crystal, symmetry, functional, result
LaIrSbO, P4/nmm, r2SCAN meta-GGA, unscreened plasma energy of free electrons 3.09 eV; least unscreened plasma energy over polarisations 0.80 eV; lowest plasmon 13.69 eV; interband onset 0.56 eV; sunlight absorbed by an opaque piece 62 %; daylight through a 10 nm film 33 %
MoMn4Ru, F-43m, r2SCAN meta-GGA, unscreened plasma energy of free electrons 1.88 eV; lowest plasmon 9.80 eV; sunlight absorbed by an opaque piece 39 %; daylight through a 10 nm film 13 %; mean interband ε2 from 800 to 2500 nm 51
Ti3ZnC2 MAX phase, -, r2SCAN meta-GGA, unscreened plasma energy of free electrons 3.55 eV; least unscreened plasma energy over polarisations 1.76 eV; lowest plasmon 12.87 eV; sunlight absorbed by an opaque piece 47 %; daylight through a 10 nm film 32 %; width of hyperbolic range 0.00 eV
Y2Ir3AuGe4, "P-4m2, no. 115", r2SCAN meta-GGA, unscreened plasma energy of free electrons 4.25 eV; least unscreened plasma energy over polarisations 2.20 eV; lowest plasmon 18.12 eV; plasmonic quality −ε1/ε2 at 633 nm 0.44; sunlight absorbed by an opaque piece 42 %; daylight through a 10 nm film 42 %
ordered Zr4.5Ti0.5In, "P4/mmm, no. 123", r2SCAN meta-GGA, unscreened plasma energy of free electrons 2.70 eV; least unscreened plasma energy over polarisations 2.45 eV; lowest plasmon 15.99 eV; plasmonic quality −ε1/ε2 at 633 nm 0.25; sunlight absorbed by an opaque piece 37 %; daylight through a 10 nm film 23 %
Mg3Pd2Al7, "R-3m, no. 166", r2SCAN meta-GGA, unscreened plasma energy of free electrons 5.04 eV; least unscreened plasma energy over polarisations 3.54 eV; lowest plasmon 15.09 eV; plasmonic quality −ε1/ε2 at 633 nm 0.48; sunlight absorbed by an opaque piece 26 %; daylight through a 10 nm film 14 %
Sc4CoIn3, "P4/mmm, no. 123", r2SCAN meta-GGA, unscreened plasma energy of free electrons 3.76 eV; least unscreened plasma energy over polarisations 2.47 eV; lowest plasmon 13.06 eV; sunlight absorbed by an opaque piece 47 %; daylight through a 10 nm film 24 %; width of hyperbolic range 0.00 eV
Sr5Pt2Ga5, "C2/m, no. 12", r2SCAN meta-GGA, unscreened plasma energy of free electrons 3.21 eV; least unscreened plasma energy over polarisations 2.27 eV; lowest plasmon 11.16 eV; plasmonic quality −ε1/ε2 at 633 nm 0.71; sunlight absorbed by an opaque piece 37 %; daylight through a 10 nm film 43 %
MgZn3Ga, P21/m, r2SCAN meta-GGA, unscreened plasma energy of free electrons 6.01 eV; least unscreened plasma energy over polarisations 5.04 eV; lowest plasmon 12.31 eV; plasmonic quality −ε1/ε2 at 633 nm 0.49; sunlight absorbed by an opaque piece 24 %; daylight through a 10 nm film 9 %
HfCuSiP, P4/nmm, r2SCAN meta-GGA, unscreened plasma energy of free electrons 3.48 eV; least unscreened plasma energy over polarisations 2.13 eV; lowest plasmon 19.29 eV; sunlight absorbed by an opaque piece 49 %; daylight through a 10 nm film 24 %; width of hyperbolic range 0.00 eV
LaZnAl3, "I4mm, no. 107", r2SCAN meta-GGA, unscreened plasma energy of free electrons 3.45 eV; least unscreened plasma energy over polarisations 3.09 eV; lowest plasmon 13.49 eV; sunlight absorbed by an opaque piece 38 %; daylight through a 10 nm film 16 %; width of hyperbolic range 0.00 eV
MoCuP2, "P63/mmc, no. 194", r2SCAN meta-GGA, unscreened plasma energy of free electrons 4.04 eV; least unscreened plasma energy over polarisations 3.41 eV; lowest plasmon 20.60 eV; sunlight absorbed by an opaque piece 50 %; daylight through a 10 nm film 23 %; width of hyperbolic range 0.00 eV